* atomic O on GaN(0001) with OH on 75% and H$_{2}$O on 25% of the top Ga atoms, adsorbate loading of 0.95 per nm²: ωB97M-V//r²SCAN+rVV10 (remark: not checked against measurements; the slab has an unscreened polarization field; the surface is metastable, as it has a lower form; a bond of the surface opens) adsorption energy, negative when adsorption is favourable -1.83 eV, E$_{ads}$ (vs. ½ O$_{2}$) 0.84 eV
* Hf$_{0.5}$Zr$_{0.5}$O$_{2}$ (Pca2₁) doped with Ti at 6.25% of the cation sublattice, film orientation (001), biaxial strain 0%, one Hf$_{15}$Zr$_{15}$Ti$_{2}$O$_{64}$ SQS, switching path: uniform, polar ↔ spacer layer swap: DFT (LDA) (remark: not checked against measurements) energy barrier to polarisation reversal, ΔE$_{b}$ 58.4 meV per formula unit, total energy change on polarization reversal with the dopant configuration frozen -0.1 meV per formula unit, ferroelectric polarization P$_{s}$ along c, half of the total reversal 2P_s 57.2 μC/cm2